Calculated properties

Crystal; Symmetry; Theory; Formation energy [eV atom⁻¹]
ScYO3; R32; GGA-PBEsol; -3.58